Simulation summary

According to PET-MAD-S 1.6 (machine-learned potential), RhPt5 in P4/mmm has a shear modulus (Hill average) of 47.69 GPa, a Young's modulus (Hill average) of 133.5 GPa, an elastic constant C11 of 299.8 GPa, an elastic constant C12 of 173.1 GPa, an elastic constant C13 of 192.4 GPa and an elastic constant C33 of 275.0 GPa. According to MACE-MPA-0 (machine-learned potential), a neutral Au vacancy in ZrRhPdAu in Pmmm (32-atom cell, from the pure elements) has a formation energy of 1.95 eV. According to r²SCAN, a neutral gallium monovacancy in BaPt₂Ga₂ in No. 139 (25-site supercell) has a density of states within about 0.4 eV of the Fermi level of 0.480 states/eV per atom. At the PBEsol level, Ba₃SrZn₃F₁₄ in No. 157 shows a calculated band gap of 4.87 eV. According to TM, Pu₂Zn₃Ga in No. 166 has a density of states within about 0.4 eV of the Fermi level of 1.423 states/eV per atom, a spin polarisation near the Fermi level of 67.80 % and a largest spin moment on one atom of 5.217 μB. According to r²SCAN, a (100) film of FePtNi (about 8 Å thick (on the ordered crystal's own axes)) has a net magnetic moment of 1.42 μB per atom. According to GFN1-xTB (tight binding), Pb₄SeTe₂S in No. 65 has a volume of 27.7 Å³ per atom. At the HSE06 level, a (010)-oriented ZrTa₂C₃ surface in No. 15 (d_slab = 9.6 Å) shows a calculated band gap of 0.00 eV. At the PBEsol0 level, NaAgIn2Te4 in I-42m shows a calculated band gap of 1.57 eV. At the PBEsol level, LaY₂IrO₇ in No. 63 shows a calculated band gap of 0.00 eV. At the HSEsol level, a (101)-oriented NbAu₄ surface in No. 139 (d_slab = 8.6 Å) shows a calculated band gap of 0.00 eV. According to PBEsol, the neutral hydrogen self-interstitial in CsHSe in No. 2 (36-site supercell) has a largest shift of a host atom of 0.581 Å. At the HSE12s level, the (010) surface of SrTaF7 in P21/m (10.8 Å film) shows a calculated smallest direct gap of 8.022 eV. At the PBEsol level, a neutral Fe vacancy in FeNbF6 in Fm-3m (32-atom cell) shows a density of states within about 0.4 eV of the Fermi level of 0.427 states/eV per atom, a spin polarisation near the Fermi level of -95.19 %, a net spin moment of the cell of 10 μB and a largest spin moment on one atom of 3.478 μB. At the v2-sregTM level, the (001) surface of Mg5Rh4Ga2 in P-1 (22.4 Å film) shows a work function of 4.40 eV. According to revTPSS, an indium-on-aluminum substitution in Al₂CS in No. 115 (1 in every 16 substituted) (remark: doubtful: it includes the strain energy of another functional's geometry) has a substitution energy of 1.73 eV. According to LDA, PtSTe in Pm has a density of states within about 0.4 eV of the Fermi level of 0.347 states/eV per atom. At the rVV10 level, a free-standing 2D crystal of Sc₂Bi₂Sb₂Te₉ in No. 8 (1L) shows a formation energy of -0.42 eV per atom. At the PET-OMat-S (machine-learned potential) level, a cobalt-on-palladium substitution in LaPdAl₁₁ in No. 12 (1 in every 4 substituted) shows a substitution energy of 0.56 eV. At the r²SCAN level, a neutral C interstitial in MgZr3Pd12 in P4/mmm (32-atom cell, from the pure elements) shows a formation energy of 2.46 eV. According to PBEsol, a neutral O vacancy (site 5 of 5) in Mg2AsPO7 in Cm (55-atom cell, from the pure elements) has a formation energy of 2.50 eV. At the HSE06+D3(BJ) level, MnS₂O₆F₂ (manganese(II) fluorosulfate) in No. 147 shows a calculated band gap of 6.17 eV. According to GFN1-xTB (tight binding), Nb₃S in No. 223 has a density of states within about 0.4 eV of the Fermi level of 2.551 states/eV per atom. At the HISS level, La₂GdAl₃F₁₈ in No. 71 shows a mean electron effective mass of 0.64 electron masses. At the SG4 level, a neutral copper monovacancy (next to 8 Cu) in RuNiCu₉Al in No. 156 (36-atom supercell, referenced to the pure elements) (remark: doubtful: it includes the strain energy of another functional's geometry) shows a formation energy of 1.16 eV. At the r2SCAN+rVV10 level, NiHfAs₂ in No. 129 shows a volume of 15.8 Å³ per atom. According to HSE06, TiTa2Nb2 in C2/m (remark: doubtful: it includes the strain energy of another functional's geometry) has a formation energy of 0.03 eV per atom. According to r²SCAN, Al substituting for Hg in HgZn2S2Se in P3m1 (1 in 4) has a calculated widest gap near the Fermi level of 1.265 eV and a calculated gap between filled and empty levels of 0.000 eV. At the r²SCAN level, a tantalum-on-gold substitution (next to 10 Au and 2 Sn) in zeta′-Au₅Sn (1 in every 20 substituted) shows a substitution energy of 0.54 eV. According to PET-OMAD-S (machine-learned potential), a neutral titanium monovacancy (site 3 of 5) in Ti₅NbC₂N₄ in No. 156 (48-atom supercell, referenced to the pure elements) has a formation energy of 3.17 eV. At the r²SCAN level, Au8Ag2InGa in C2/m shows a mean distance from Ga to its 12 nearest neighbours of 2.891 Å and a mean distance from In to its 12 nearest neighbours of 2.929 Å. According to PET-OMAD-S (machine-learned potential), BaSrMg12Zn8 in P-6m2 has a bulk modulus of 40 GPa.